{"compound": "(101)-oriented alpha-cristobalite SiO₂ with a silanol number of 4.9 OH/nm2 (all single silanols)", "system": "reaction Al-O-H* + ZrCl4 → Al-O-ZrCl3* + HCl (next cycle's ligand exchange; following O-H* + AlMe3 → O-AlMe2* + CH4 and then O-AlMe2* + H2O → O-AlMe(OH)* + CH4 and then O-AlMe(OH)* + H2O → O-Al(OH)2* + CH4; the grafted Al is bonded to one O and one OH of the surface), A_cell = 1.63 nm²", "method": "HSE06-D3(BJ)//r²SCAN+rVV10", "remark": "r2SCAN+rVV10 missed its lab check on barriers; the starting surface has a lower form", "barrier height ΔE‡ referenced to the adsorbed reactant state [eV]": 1.04, "barrier height measured from the separated reactants [eV]": -0.76, "reverse activation barrier Ea,r with respect to the adsorbed products [eV]": 0.24, "overall activation energy (maximum energy increase from any state to any later state, including desorption) [eV]": 1.19}